C5H7Br2ClN2O (space group No. 14) | r2SCAN+rVV10 | mean Bader charge (C) 0.33 e | mean Bader charge (H) 0.43 e | mean Bader charge (O) -1.24 e | mean Bader charge (N) -1.34 e | mean Bader charge (Br) -0.01 e | mean Bader charge (Cl) -0.75 e
SrPd3P (space group P4/nmm) | DFT-r2SCAN | mean Bader charge (Sr) 1.43 e | mean Bader charge (Pd) -0.35 e | mean Bader charge (P) -0.37 e
Ba2Sr8Mg (space group No. 123) | DFT-r2SCAN | mean Bader charge (Ba) 0.46 e | mean Bader charge (Sr) 0.17 e | mean Bader charge (Mg) -2.31 e
Sc11In9Ga4 (space group Cmmm) | DFT-r2SCAN | mean Bader charge (Sc) 1.32 e | mean Bader charge (In) -1.01 e | mean Bader charge (Ga) -1.35 e
LiTlHgTe2 (space group No. 12) | r2SCAN+rVV10 | mean Bader charge (Li) 0.88 e | mean Bader charge (Tl) 0.49 e | mean Bader charge (Hg) 0.13 e | mean Bader charge (Te) -0.75 e
AgAu15In4 (space group No. 123) | DFT-r2SCAN | mean Bader charge (Ag) 0.28 e | mean Bader charge (Au) -0.26 e | mean Bader charge (In) 0.92 e
Sr2PuHfN4 (space group No. 10) | DFT-r2SCAN | mean Bader charge (Sr) 1.41 e | mean Bader charge (Pu) 1.98 e | mean Bader charge (Hf) 2.35 e | mean Bader charge (N) -1.79 e
La2PtCu4Ga3 (space group No. 115) | DFT-r2SCAN | mean Bader charge (La) 1.57 e | mean Bader charge (Pt) -1.06 e | mean Bader charge (Cu) -0.38 e | mean Bader charge (Ga) -0.19 e
SrPt3Cu2 (space group No. 191) | DFT-r2SCAN | mean Bader charge (Sr) 1.47 e | mean Bader charge (Pt) -0.62 e | mean Bader charge (Cu) 0.20 e
Y5ZnTe4 (space group No. 87) | r2SCAN+rVV10 | mean Bader charge (Y) 1.64 e | mean Bader charge (Zn) -2.16 e | mean Bader charge (Te) -1.51 e
AgNiTiS3 (space group No. 11) | DFT-r2SCAN | mean Bader charge (Ag) 0.49 e | mean Bader charge (Ni) 0.43 e | mean Bader charge (Ti) 1.79 e | mean Bader charge (S) -0.91 e
Ca3Cu4Ge4 (space group No. 71) | DFT-r2SCAN | mean Bader charge (Ca) 1.36 e | mean Bader charge (Cu) -0.20 e | mean Bader charge (Ge) -0.82 e
CaBi2O4 (space group No. 12) | DFT-r2SCAN | mean Bader charge (Ca) 1.59 e | mean Bader charge (Bi) 1.82 e | mean Bader charge (O) -1.31 e
C15H16O3S (space group No. 7) | r2SCAN+rVV10 | mean Bader charge (C) 0.08 e | mean Bader charge (H) 0.07 e | mean Bader charge (O) -1.22 e | mean Bader charge (S) 1.30 e
Sc3MgAg4 (space group No. 123) | DFT-r2SCAN | mean Bader charge (Sc) 1.55 e | mean Bader charge (Mg) 1.52 e | mean Bader charge (Ag) -1.54 e
Ba2NpHfO6 (space group C2/m) | r2SCAN+U | mean Bader charge (Ba) 1.57 e | mean Bader charge (Np) 2.47 e | mean Bader charge (Hf) 2.68 e | mean Bader charge (O) -1.38 e
YRh5In4 (space group No. 123) | DFT-r2SCAN | mean Bader charge (Y) 1.60 e | mean Bader charge (Rh) -0.84 e | mean Bader charge (In) 0.65 e
VS2F5 (space group No. 1) | r2SCAN+U+rVV10 | mean Bader charge (V) 2.41 e | mean Bader charge (S) 0.35 e | mean Bader charge (F) -0.62 e
Sc2Ni4ZnGa3 (space group No. 115) | DFT-r2SCAN | mean Bader charge (Sc) 1.62 e | mean Bader charge (Ni) -0.68 e | mean Bader charge (Zn) -0.06 e | mean Bader charge (Ga) -0.16 e
half-Heusler ScPdBi (space group No. 216) | DFT-r2SCAN | mean Bader charge (Sc) 1.60 e | mean Bader charge (Pd) -1.16 e | mean Bader charge (Bi) -0.44 e
La3Au2Ga3 (space group No. 63) | DFT-r2SCAN | mean Bader charge (La) 1.48 e | mean Bader charge (Au) -1.34 e | mean Bader charge (Ga) -0.59 e
BiMnFeCmO6 (space group P21) | r2SCAN+U | mean Bader charge (Bi) 1.97 e | mean Bader charge (Mn) 1.96 e | mean Bader charge (Fe) 1.50 e | mean Bader charge (Cm) 2.13 e | mean Bader charge (O) -1.26 e
ZrIrAl5 (space group No. 123) | DFT-r2SCAN | mean Bader charge (Zr) 0.99 e | mean Bader charge (Ir) -5.11 e | mean Bader charge (Al) 0.82 e
Ni3Au2Zn4 (space group C2/m) | DFT-r2SCAN | mean Bader charge (Ni) -0.04 e | mean Bader charge (Au) -0.76 e | mean Bader charge (Zn) 0.41 e
C8H12O2 (space group P21/c) | r2SCAN+rVV10 | mean Bader charge (C) 0.23 e | mean Bader charge (H) 0.03 e | mean Bader charge (O) -1.08 e
Tm2Ni3B6 (space group No. 65) | DFT-r2SCAN | mean Bader charge (Tm) 1.77 e | mean Bader charge (Ni) -0.14 e | mean Bader charge (B) -0.52 e
Nb3WFe8 (space group P3m1) | DFT-r2SCAN | mean Bader charge (Nb) 0.91 e | mean Bader charge (W) -0.09 e | mean Bader charge (Fe) -0.33 e
Sc5TaCo6 (space group No. 71) | DFT-r2SCAN | mean Bader charge (Sc) 1.45 e | mean Bader charge (Ta) 0.81 e | mean Bader charge (Co) -1.34 e
Cs3Na2PuCl9 (space group No. 164) | r2SCAN+U | mean Bader charge (Cs) 0.89 e | mean Bader charge (Na) 0.88 e | mean Bader charge (Pu) 2.29 e | mean Bader charge (Cl) -0.75 e
Bi2FeInO6 (space group No. 146) | r2SCAN+U | mean Bader charge (Bi) 1.93 e | mean Bader charge (Fe) 1.92 e | mean Bader charge (In) 1.94 e | mean Bader charge (O) -1.28 e
Ta6W5Mn (space group Immm) | DFT-r2SCAN | mean Bader charge (Ta) 0.68 e | mean Bader charge (W) -0.77 e | mean Bader charge (Mn) -0.20 e
MgHf (space group Pmmn) | DFT-r2SCAN | mean Bader charge (Hf) -0.82 e